First-principles data

PBE0-D3(BJ)//ωB97X-D3(BJ) gives the gas-phase dissociative ionization e⁻ + ScH(tBu)2 → ScH(tBu) + tBu⁺ + 2 e⁻ (remark: not checked against measurements) an E_th (thermochemical, 0 K) of 9.22 eV.
PBEsol on HSE06 geometries gives the complex formed by a substitutional Fe impurity at the Ga site and a substitutional Li impurity at the Ga site in hexagonal GaN (charge -1, spin 3, about Cs symmetry, nucleus: Ga with 4 N at 1.94 to 1.95 Å, 3.21 Å from the atom with the most spin, mean of 2 alike) (remark: a state with opposed spins is lower; not HSE06's ground state; not a gapped ground state in this method; the isotropic part lacks core polarization) a ⁶⁹Ga isotropic hyperfine coupling of 9.14 MHz and a Ga-69 dipolar hyperfine constant A_dip (A∥ = A_iso + 2A_dip) of 0.82 MHz.
DD-r²SCAN gives C at an interstitial site in monoclinic ZrO2 (net spin 1 μB at charge +1 and 0 μB at charge 0) (remark: one charge is never the lowest (negative U); the host also self-traps holes; such barriers missed their lab check, and real ones can be far lower) a nonradiative hole capture barrier in the Marcus approximation, charge state 0 before capture of 1.23 eV.
r²SCAN on HSE06 geometries gives the complex formed by a substitutional Nb impurity at the Hf site and a substitutional S impurity at the O site in monoclinic HfO2 (P2_1/c) (charge 0, spin 1/2, on the O site with 3 Hf at a mean 2.08 Å, about C1 symmetry, nucleus: O with 2 Hf at 2.07 to 2.08 Å and 1 Nb at 2.09 Å, 2.09 Å from the atom with the most spin) an integrated spin magnetization in the atom's Voronoi volume of 0.039 electrons.
LAK on r²SCAN geometries predicts that an O atom (bonded to 3 In and 1 Zn; 3.17 Å from the defect) at an O vacancy holding one H (charge -1; as H on metal; the missing O was bonded to 2 In and 2 Zn; nearest metals Zn at 2.1 Å, Zn at 2.2 Å, In at 2.5 Å, In at 2.5 Å and In at 3.2 Å) in amorphous In-Zn mixed oxide with a molar In-to-Zn ratio of 2:1 (remark: such values missed their lab check; a learned potential made the glass; the structure isn't a minimum in HSE06; it may ionize in a larger cell; metals trap two of the electrons, and in HSE06 such forms are almost never as stable as charge +1; includes a lasting rearrangement of the glass) has a nuclear quadrupole coupling constant C_Q of ¹⁷O of 2.08 MHz.
RPBE//rev-vdW-DF2 predicts that SiBr2CH3 adsorbed on Mo/Si-terminated tetragonal MoSi2(110) (remark: the same calculation in rev-vdW-DF2 missed its lab check) has a formation energy (gas-phase reference states: CH4, SiH4, HBr, H2) of -1.88 eV.
r2SCAN gives a Zn atom (bonded to 4 O; 2.74 Å from the defect) at an O vacancy (charge +2; the missing O was bonded to 2 In and 2 Zn; nearest metals Zn at 2.4 Å, In at 2.5 Å, Zn at 2.7 Å, In at 2.8 Å and Zn at 2.9 Å) in amorphous In-Zn mixed oxide with a molar In-to-Zn ratio of 1:1 (remark: not checked against measurements; a learned potential made the glass; without the cell's charged background, about 0.2 eV higher per unit of positive charge; with the core hole its sign may differ) a Zn 1s BE shift (initial state only) vs. mean Zn BE of the defect-free film of 0.22 eV and a defect-induced initial-state shift in the Zn 1s binding energy of the same atom of 0.36 eV.
ωB97M-V/C-PCM//B3LYP-D4 gives the aqueous cleavage of the Ge-Si bond of GeH(SiH3)(OH)-SiH3 (a cluster model of SiGe) by OH⁻ with N(CH3)4⁺ (3 further explicit waters, etchant at 1 mol/L, its parts already together, direct path with no adduct) (remark: this method missed its lab check) a Gibbs energy change ΔG for forming the prereaction complex from the separated reactants at 25 °C of -1.2 kJ/mol, a Gibbs free energy of the first transition state (Ge-O bond formation and Ge-Si bond cleavage) relative to the separated reactants at 25 °C of 73.4 kJ/mol, a Gibbs energy with respect to the infinitely separated reactants of the intermediate with the bond cleaved and a new group attached to the centre at 25 °C of 52.7 kJ/mol, a Gibbs energy ΔG of transition state 2 (transfer of hydrogen) relative to the infinitely separated reactants at 25 °C of 77.4 kJ/mol and a product-complex free energy at 25 °C, referenced to the free reactants of -0.9 kJ/mol.